Task: estimate the LAK on r²SCAN geometries result for a Ga atom (bonded to 5 O; 3.25 Å from the defect) at interstitial H (charge -1; as H on metal; nearest metals Ga at 1.6 Å, Zn at 2.2 Å, Zn at 2.8 Å, Ga at 2.9 Å and Ga at 3.0 Å) in amorphous Ga-Zn oxide (Ga:Zn = 5:1) (remark: such values missed their lab check; a learned potential made the glass; usually not the lowest form at this charge).
Answer: ⁷¹Ga NMR quadrupolar coupling parameter C_Q 20.4 MHz

Task: estimate the optB86b-vdW result for a bilayer of GaSe-type In2SSe (S-In-In-Se from the bottom) in AbbA CaaC stacking (site order: bottom to top, uppercase = anion) (remark: not checked against measurements; sensitive to the choice of valence shells).
Answer: total energy minus that of the AbbA BccB stacking sequence 2.91 meV per unit cell and vertical distance between the nearest atomic planes of adjacent layers 2.993 angstrom

Q: What does r²SCAN+rVV10 with HSE06 band edges give for an Ag-on-Pb substitution in rock salt PbS (dopant-favourable growth limit, (Δμ_Ag, Δμ_Pb) = (-0.12, -1.26) eV with respect to the elements) (remark: not checked against measurements)?
A: The formation energy in the -1 charge state with the Fermi level at the valence band maximum is 0.41 eV and the defect formation energy at mid-gap is 0.00 eV.

Task: estimate the r²SCAN on r²SCAN+rVV10 geometries result for an unsupported (201) nanosheet comprising 8 cationic layers of antipolar Pbca-HfO2 (H2O adsorbed on both surfaces at 6 per 74 Å² each, indexed to lattice parameters 10.0, 5.2 and 5.0 Å) (remark: not checked against measurements).
Answer: E_rel w.r.t. monoclinic P21/c bulk and H2O(g) at 0 K 7.6 meV per cation and energy of the uncleaved crystal above the bulk monoclinic phase (space group P21/c) 44.1 meV per cation

Task: estimate the RPBE//rev-vdW-DF2 result for CHNH2* → CHNH* + H* on Al/Cu-terminated η2-CuAl(001) (axes b < c < a) (remark: not checked against measurements).
Answer: ΔE of reaction with adsorbates at infinite separation -0.21 eV

Task: estimate the HSE06 result for interstitial O near the interface of Al2O3 on GaN(0001) (5.4 Å into the GaN from interface 2, the N face, (000-1), of GaN against Al2O3, bonded to 4 Ga at charge +2, bonded to 2 Ga + 1 N at charge 0, Fermi level at the VBM of GaN, against O2 molecules) (remark: one site in one model; not checked against measurements).
Answer: E^f (q = 0) 1.86 eV

Task: estimate the PBEsol ΔSCF on r²SCAN+rVV10 geometries result for a C atom (bonded to 3 H and N; one of 4 alike) of intact adsorbed Hf(NEtMe)4 on hydroxylated monoclinic ZrO2(-111), with 4.5 bridging OH per nm² (coverage 0.75 per nm²) (remark: not checked against measurements; at best metastable, as a reacted form is lower; a bond of the surface opens).
Answer: C 1s CLS referenced to C bonded to 3 H and N in free Hf(NMeEt)4, average of 4 like atoms -1.20 eV

Task: estimate the optB86b-vdW on r²SCAN geometries result for Ni diffusing by the vacancy mechanism in IrAl (Pm-3m) (replacing aluminum, with an aluminum-site vacancy as its partner) (remark: the same calculation in r2SCAN missed its lab check; may not be converged with the cell's size).
Answer: activation energy of diffusion at a fixed vacancy concentration 2.96 eV

Task: estimate the transition-state theory on ωB97M-V//r²SCAN+rVV10 result for the etch step (*O)Si(CH3)3 + HF(g) + H2O(g) → (*O)SiF(CH3)2 + CH4(g) + H2O(g) (HF replacing CH3, with H2O as the proton's relay) on SiO2(101) (α-cristobalite) with a trimethylsilyl (TMS) coverage of 2.4 nm⁻², bound through O, and an OH coverage of 2.4 nm⁻² (1.63 nm² surface cell) (remark: r2SCAN+rVV10 missed its lab check on barriers; a higher saddle may lie on the way).
Answer: log10 of the rate constant (s⁻¹) from the adsorbed state at 25 °C -29.6, log10 of the rate constant (s⁻¹) from the adsorbed state at 250 °C -11.7 and log10 of the rate constant (s⁻¹) from the adsorbed state at 600 °C -2.2

Task: estimate the r²SCAN+rVV10 result for an F atom (bonded to 3 La of the surface) of reacted ClF3 (split into ClF (on La) and 2 × F (on La)) on bare hexagonal La2O3(0001) (coverage 0.83 per nm²) (remark: other products may be lower).
Answer: smallest r(F–La) to a substrate atom 2.39 angstrom, largest F(adsorbate)–La(surface) bond distance 2.77 angstrom and z coordinate relative to the highest non-hydrogen atom of the slab without adsorbate 0.7 angstrom

Task: estimate the CCSD(T)//ωB97X-D3(BJ) result for the gas-phase dissociative electron attachment e⁻ + SnCl2(PMe3) → SnCl2⁻ + PMe3 (remark: not checked against measurements).
Answer: minimum energy thermochemically required for the reaction at 0 K -0.50 eV

Q: What does PBEsol on r²SCAN geometries give for a Sc-on-Hf substitution in HfN (Fm-3m) (remark: not checked against measurements)?
A: The dissolution energy of Sc with elemental bulk Sc and Hf as reference states is -0.84 eV.